First-principles data

formula & space group & case & method & result \\
\hline
BeICl & C2/m, No. 12 & - & r2SCAN+rVV10 & formation energy -1.15 eV per atom \\
Hf2VCo3 & R-3m, No. 166 & - & DFT (r2SCAN) & formation energy -0.26 eV per atom \\
Ba6Sb3O2 & I4/mmm, No. 139 & 121Sb Mössbauer parameters & r2SCAN+rVV10 & mean isomer shift against InSb 0.84 mm/s \\
SrRh6Sb4 & P-6m2, No. 187 & - & DFT (r2SCAN) & nearest neighbours (Rh–Sb) 2.60 Å; nearest neighbours (Sr–Sb) 3.23 Å \\
CaCr2S4 & Imma, No. 74 & - & hybrid DFT (HSE06) & calculated band gap 1.84 eV \\
SrCa2AsN & P4/mmm, No. 123 & - & hybrid DFT (HSE06) & calculated band gap 1.05 eV \\
Ni2PtCu & I4/mmm & - & DFT (r2SCAN) & formation energy -0.07 eV per atom \\
SrAgTeBr & R-3m, No. 166 & - & r2SCAN+rVV10 & hole mass (in the ab plane) 0.78 m_e; hole mass (along c) 44 m_e \\